Calculated properties

Within HSE06, In2Al3As3P2 in R3m (-1% biaxial strain in the (0001) plane) is found to have a calculated band gap of 2.08 eV.
AgGeSeF in P4/nmm was studied in LDA, where its calculated band gap equals 0.82 eV.
Within DD-RSH-CAM, magnesium beryllium mercury telluride (MgBe$_2$HgTe$_4$) in P$\bar{4}$2m is found to have a calculated band gap of 1.85 eV.
Within MVS, Hg$_5$S$_3$Te$_2$ in I$\bar{4}$m2 (on the lattice of Cd5S3Te2) is found to have a calculated band gap of 0.55 eV.
strontium titanium fluoride (SrTiF$_5$) in C2/c was studied in evGW0@r2SCAN, where its calculated band gap equals 5.95 eV.
indium gallium aluminum nitride (InGaAlN$_3$) in P3m1 was studied in B1WC, where its calculated band gap equals 1.90 eV.
Na$_2$SnSTe$_2$ in P3m1 was studied in HSE06, where its calculated band gap equals 0.00 eV.
Within M06-SX, barium aluminum niobium oxide (Ba$_2$AlNbO$_6$) in Fm$\bar{3}$m is found to have a calculated band gap of 5.07 eV.
Within HSE06, LuSi$_2$TaO$_8$ in I$\bar{4}$m2 (on the lattice of LaSi2TaO8) is found to have a calculated band gap of 4.69 eV.
BaPt$_2$Sn$_2$ intermetallic in I4/mmm was studied in vdW-DF-cx, where its calculated band gap equals 0.00 eV.
Within PBEsol, Sr$_3$AsSb in Pmmn is found to have a calculated band gap of 0.82 eV.
Within HISS, B$_2$AsP in Cm is found to have a calculated band gap of 2.02 eV.